DFT results

Positive charge carriers (holes) in LaMoN₃ (R3c) was studied in HSE06+SOC, where its Seebeck coefficient at 300 K and a carrier concentration of 1e+18 cm⁻³ equals 616 uV/K, its Seebeck coefficient at 300 K and a carrier concentration of 1e+19 cm⁻³ equals 418 uV/K, its Seebeck coefficient at 300 K and a carrier concentration of 1e+20 cm⁻³ equals 226 uV/K and its Seebeck coefficient at 300 K and a carrier concentration of 1e+21 cm⁻³ equals 81 uV/K.

Free carriers (electrons) in SnS (tin(II) sulfide) (Cmc2₁) was studied in r²SCAN+SOC, where its Seebeck coefficient at 300 K and a carrier concentration of 1e+18 cm⁻³ equals -379 uV/K, its Seebeck coefficient at 300 K and a carrier concentration of 1e+19 cm⁻³ equals -191 uV/K, its Seebeck coefficient at 300 K and a carrier concentration of 1e+20 cm⁻³ equals -68 uV/K and its Seebeck coefficient at 300 K and a carrier concentration of 1e+21 cm⁻³ equals -42 uV/K.

Within r²SCAN+SOC, positive charge carriers (holes) in Hf₂Se₆Zr (C2/m) (remark: The undoped crystal's own electrons and holes change the coefficient by 10 μV/K or more up to 10¹⁸ per cm³ at 600 K and up to 10¹⁹ at 900 K, and the second set's often at heavier doping and lower temperature too. Those values hang on the gap, and on giving electrons and holes the same relaxation time. r2SCAN usually makes a gap too narrow. HSE06 gives these bands a gap of 0.77 eV) is found to have a Seebeck coefficient at 300 K and a carrier concentration of 1e+18 cm⁻³ of 404 uV/K, a Seebeck coefficient at 300 K and a carrier concentration of 1e+19 cm⁻³ of 218 uV/K, a Seebeck coefficient at 300 K and a carrier concentration of 1e+20 cm⁻³ of 97 uV/K and a Seebeck coefficient at 300 K and a carrier concentration of 1e+21 cm⁻³ of 32 uV/K.

Free carriers (electrons) in CaCuS₂SeY (Cmcm) was studied in HSE06+SOC, where its Seebeck coefficient at 300 K and a carrier concentration of 1e+18 cm⁻³ equals -473 uV/K, its Seebeck coefficient at 300 K and a carrier concentration of 1e+19 cm⁻³ equals -278 uV/K, its Seebeck coefficient at 300 K and a carrier concentration of 1e+20 cm⁻³ equals -106 uV/K and its Seebeck coefficient at 300 K and a carrier concentration of 1e+21 cm⁻³ equals -26 uV/K.

Free carriers (electrons) in Ag₂HgS₃SeSi (Cm) was studied in r²SCAN+SOC (remark: The undoped crystal's own electrons and holes change the coefficient by 10 μV/K or more up to 10¹⁸ per cm³ at 900 K, and the second set's often at heavier doping and lower temperature too. Those values hang on the gap, and on giving electrons and holes the same relaxation time. r2SCAN usually makes a gap too narrow. HSE06 gives these bands a gap of 1.33 eV), where its Seebeck coefficient at 300 K and a carrier concentration of 1e+18 cm⁻³ equals -281 uV/K, its Seebeck coefficient at 300 K and a carrier concentration of 1e+19 cm⁻³ equals -113 uV/K and its Seebeck coefficient at 300 K and a carrier concentration of 1e+20 cm⁻³ equals -33 uV/K.

Within HSE06+SOC, free carriers (electrons) in alpha-disodium disulfide is found to have a Seebeck coefficient at 300 K and a carrier concentration of 1e+18 cm⁻³ of -485 uV/K, a Seebeck coefficient at 300 K and a carrier concentration of 1e+19 cm⁻³ of -292 uV/K, a Seebeck coefficient at 300 K and a carrier concentration of 1e+20 cm⁻³ of -132 uV/K and a Seebeck coefficient at 300 K and a carrier concentration of 1e+21 cm⁻³ of -69 uV/K.

Free carriers (electrons) in hydrohalite (NaCl·2H₂O) was studied in r²SCAN+SOC, where its Seebeck coefficient at 300 K and a carrier concentration of 1e+18 cm⁻³ equals -399 uV/K, its Seebeck coefficient at 300 K and a carrier concentration of 1e+19 cm⁻³ equals -209 uV/K and its Seebeck coefficient at 300 K and a carrier concentration of 1e+20 cm⁻³ equals -66 uV/K.

Within HSE06+SOC, free carriers (electrons) in cation-ordered rock-salt lithium orthoniobate is found to have a Seebeck coefficient at 300 K and a carrier concentration of 1e+18 cm⁻³ of -622 uV/K, a Seebeck coefficient at 300 K and a carrier concentration of 1e+19 cm⁻³ of -425 uV/K, a Seebeck coefficient at 300 K and a carrier concentration of 1e+20 cm⁻³ of -232 uV/K and a Seebeck coefficient at 300 K and a carrier concentration of 1e+21 cm⁻³ of -80 uV/K.

Within HSE06+SOC, holes in BiIrTe (P213) is found to have a Seebeck coefficient at 300 K and a carrier concentration of 1e+18 cm⁻³ of 497 uV/K, a Seebeck coefficient at 300 K and a carrier concentration of 1e+19 cm⁻³ of 301 uV/K, a Seebeck coefficient at 300 K and a carrier concentration of 1e+20 cm⁻³ of 129 uV/K and a Seebeck coefficient at 300 K and a carrier concentration of 1e+21 cm⁻³ of 44 uV/K.

Within r²SCAN+SOC, positive charge carriers (holes) in Mg₂N₈Si₅ (Cc) is found to have a Seebeck coefficient at 300 K and a carrier concentration of 1e+18 cm⁻³ of 689 uV/K, a Seebeck coefficient at 300 K and a carrier concentration of 1e+19 cm⁻³ of 491 uV/K, a Seebeck coefficient at 300 K and a carrier concentration of 1e+20 cm⁻³ of 294 uV/K and a Seebeck coefficient at 300 K and a carrier concentration of 1e+21 cm⁻³ of 112 uV/K.

Within HSE06+SOC, free carriers (electrons) in BaMgSe₂ (Cmcm) is found to have a Seebeck coefficient at 300 K and a carrier concentration of 1e+18 cm⁻³ of -392 uV/K, a Seebeck coefficient at 300 K and a carrier concentration of 1e+19 cm⁻³ of -203 uV/K and a Seebeck coefficient at 300 K and a carrier concentration of 1e+20 cm⁻³ of -64 uV/K.

Within r²SCAN+SOC, free carriers (electrons) in P₆Pt₄Sr (C2/c) (remark: The undoped crystal's own electrons and holes change the coefficient by 10 μV/K or more up to 10¹⁸ per cm³ at 600 K and up to 10¹⁹ at 900 K, and the second set's often at heavier doping and lower temperature too. Those values hang on the gap, and on giving electrons and holes the same relaxation time. r2SCAN usually makes a gap too narrow. HSE06 gives these bands a gap of 0.84 eV) is found to have a Seebeck coefficient at 300 K and a carrier concentration of 1e+18 cm⁻³ of -425 uV/K, a Seebeck coefficient at 300 K and a carrier concentration of 1e+19 cm⁻³ of -233 uV/K, a Seebeck coefficient at 300 K and a carrier concentration of 1e+20 cm⁻³ of -81 uV/K and a Seebeck coefficient at 300 K and a carrier concentration of 1e+21 cm⁻³ of -29 uV/K.

Positive charge carriers (holes) in AgHfInS₄ (Imma) was studied in r²SCAN+SOC (remark: The undoped crystal's own electrons and holes change the coefficient by 10 μV/K or more up to 10¹⁸ per cm³ at 900 K, and the second set's often at heavier doping and lower temperature too. Those values hang on the gap, and on giving electrons and holes the same relaxation time. r2SCAN usually makes a gap too narrow. HSE06 gives these bands a gap of 1.55 eV), where its Seebeck coefficient at 300 K and a carrier concentration of 1e+18 cm⁻³ equals 540 uV/K, its Seebeck coefficient at 300 K and a carrier concentration of 1e+19 cm⁻³ equals 350 uV/K, its Seebeck coefficient at 300 K and a carrier concentration of 1e+20 cm⁻³ equals 206 uV/K and its Seebeck coefficient at 300 K and a carrier concentration of 1e+21 cm⁻³ equals 98 uV/K.

Free carriers (electrons) in C₂H₆BaN₈O₄ (C2/c) was studied in r²SCAN+SOC, where its Seebeck coefficient at 300 K and a carrier concentration of 1e+18 cm⁻³ equals -717 uV/K, its Seebeck coefficient at 300 K and a carrier concentration of 1e+19 cm⁻³ equals -519 uV/K, its Seebeck coefficient at 300 K and a carrier concentration of 1e+20 cm⁻³ equals -321 uV/K and its Seebeck coefficient at 300 K and a carrier concentration of 1e+21 cm⁻³ equals -124 uV/K.

Within r²SCAN+SOC, positive charge carriers (holes) in In₂S₂Te₂Zn (P1) is found to have a Seebeck coefficient at 300 K and a carrier concentration of 1e+18 cm⁻³ of 455 uV/K, a Seebeck coefficient at 300 K and a carrier concentration of 1e+19 cm⁻³ of 263 uV/K, a Seebeck coefficient at 300 K and a carrier concentration of 1e+20 cm⁻³ of 110 uV/K and a Seebeck coefficient at 300 K and a carrier concentration of 1e+21 cm⁻³ of 37 uV/K.

Electrons in Ho2O2(SO4) (C2/c) was studied in r²SCAN+SOC, where its Seebeck coefficient at 300 K and a carrier concentration of 1e+18 cm⁻³ equals -517 uV/K, its Seebeck coefficient at 300 K and a carrier concentration of 1e+19 cm⁻³ equals -321 uV/K, its Seebeck coefficient at 300 K and a carrier concentration of 1e+20 cm⁻³ equals -143 uV/K and its Seebeck coefficient at 300 K and a carrier concentration of 1e+21 cm⁻³ equals -36 uV/K.